Compound & System & Theory & Molar entropy at 298 K and 1 bar referenced to the isolated reactants [J/(mol K)] & r(Mo–Al) for the extra bond linking the two reactants [Å] & Order of the additional molybdenum-aluminum bond between the two reacting species from Mayer analysis & r(Mo–H) for the extra bond linking the two reactants [Å] & Order of the additional molybdenum-hydrogen bond between the two reacting species from Mayer analysis & net Hirshfeld charge on the first reactant moiety [e] \\
\hline
product complex of the vapor-phase ligand redistribution Mo(CH2CHCH2)4 + AlH3 → MoH(CH2CHCH2)3 + AlH2(CH2CHCH2) & singlet & ωB97X-D3(BJ) & -117.0 & 2.67 & 0.46 & 1.83 & 0.42 & -0.01 \\